Computed values

amorphous InGaZnO4, O atom (bonded to 1 In, 1 Ga and 2 Zn; to 1 Ga and 2 Zn without the defect; 3.55 Å from the defect) at an O vacancy (charge +2; the missing O was bonded to 1 Ga and 3 Zn; nearest metals Zn at 2.1 Å, Zn at 2.1 Å, Ga at 2.1 Å, Zn at 2.3 Å and Ga at 3.1 Å) by DFT-r2SCAN (remark: such values missed their lab check; a learned potential made the glass; the sign means little, as η is near 1) => C_Q(¹⁷O) 1.75 MHz, EFG tensor asymmetry 0.98